Computed values

Crystal	System	Theory	Remark	O 1s XPS peak position on a binding-energy scale zeroed at the adsorbate-free surface's vacuum level and calibrated with one measured line [eV]	O 1s CLS relative to the substrate component [eV]
amorphous SiO2 with 4.1 Si-CH3 per nm²	O atom (in a molecule with no bond to the surface; bonded to C and Si; one of 3 alike) of intact adsorbed (3-aminopropyl)triethoxysilane, coverage 0.69 per nm²	PBEsol ΔSCF on r²SCAN+rVV10 geometries	its lab check passed, but had no case like this; one small patch, and a learned potential made the glass	537.00	-0.30